First-principles data

compound; case; method; remark; spin-up minus spin-down s-electron count in the atomic PAW sphere [electrons]
low-density amorphous InGaZnO4 (5.53 g/cm³); "H atom (neighbours Zn at 1.62 Å (which has 3 O), Zn at 1.69 Å (3 O); nearest O at 2.75 and 2.84 Å) at an O vacancy holding one H (charge 0; as H on metal; the missing O was bonded to 1 In and 2 Zn; nearest metals Zn at 1.3 Å, Zn at 2.1 Å, In at 2.1 Å, Ga at 3.1 Å and Zn at 3.7 Å)"; HSE06 on r2SCAN geometries; "a learned potential made the glass; it may ionize in a larger cell; this form is never the stable one in HSE06"; 0.023